First-principles data

## clean Ru(0001) surface, reaction AlMe2(OiPr) → AlMe(OiPr)* + Me* (AlMe2(OiPr) = isopropoxodimethylaluminium) at a full inhibitor layer of butanethiol (bound by BuSH → C4H9S* + ½ H2; 5.7 per nm²), simulation cell cross-section 1.57 nm²
r2SCAN+rVV10 results
remark: not checked against measurements; the inhibitors move aside, over an unknown barrier
final-state energy with products adsorbed, relative to reactants at infinite separation: 1.22 eV